Calculated properties

PET-OMAD-S (machine-learned potential) gives BaSrPd4P4 (C2/m, no. 12) (remark: without LO-TO splitting) a highest optical phonon frequency at Γ of 340 cm^-1.
SevenNet-l3i5 (machine-learned potential) gives Mg2SO4 (P2/c, no. 13) (remark: without LO-TO splitting) a highest optical phonon frequency at Γ of 1109 cm^-1.
PET-OMat-S (machine-learned potential) predicts that Sc2ZrNbAg4 (Pmm2, no. 25) (remark: without LO-TO splitting) has a highest optical phonon frequency at Γ of 201 cm^-1.
DFT-PBEsol predicts that Mg3BiH3 (Pm-3m, no. 221) (remark: without LO-TO splitting) has a highest optical phonon frequency at Γ of 561 cm^-1.
PET-OMat-S (machine-learned potential) predicts that Nb5Mo3 (R32, no. 155) (remark: without LO-TO splitting) has a highest optical phonon frequency at Γ of 254 cm^-1.
DFT (LDA) predicts that AgZr2 (I4/mmm, no. 139) (at the lattice parameters of CuZr2) (remark: without LO-TO splitting) has a highest optical phonon frequency at Γ of 239 cm^-1.
SevenNet-0 (machine-learned potential) gives K2TiWO6 (Amm2) (remark: without LO-TO splitting) a highest optical phonon frequency at Γ of 791 cm^-1.
PET-OMat-S (machine-learned potential) predicts that AgSbS2 (R3m, no. 160) (remark: without LO-TO splitting) has a highest optical phonon frequency at Γ of 302 cm^-1.